Calculated properties

We ran rev-vdW-DF2 on Hf(N(CH3)2)3 on the Hf/N-terminated HfN(100) surface (remark: the program warned about an electronic state) and found that its shortest bond from adsorbate Hf to surface N is 2.21 Å, its shortest bond from adsorbate Hf to surface Hf is 3.05 Å, its shortest bond from adsorbate N to surface Hf is 2.29 Å, its longest Hf-N bond length within the adsorbate is 2.28 Å, its longest C-N bond length within the adsorbate is 1.47 Å and its Hf-C bond length within the adsorbate is 2.81 Å.